r2SCAN+rVV10 run on oxygen vacancy near the a-SiO2/a-InGaZnO4 interface (model 2), 3.4 Å into the amorphous InGaZnO4 from interface 2, total charge 0, reaction: the O vacancy + H2 → 2 H on its cations (remark: one path at one site in one model; not checked against measurements) finished: initial-state energy relative to the isolated neutral site and gas-phase H2 = 0.48 eV, E_TS relative to neutral site + H2(g) = 1.04 eV, FS energy referenced to the separated reactants, neutral site and gas-phase H2 = 0.19 eV